{"formula": "BaSrZrO4", "sg": "I4mm", "xc": "DFT-r2SCAN", "electron polaron mass [m₀]": 2.4}
{"formula": "Na₂TiO₃", "sg": "C2/c, no. 15", "xc": "DFT-r2SCAN", "electron polaron mass [m₀]": 11, "polaronic hole mass [m₀]": 9.9}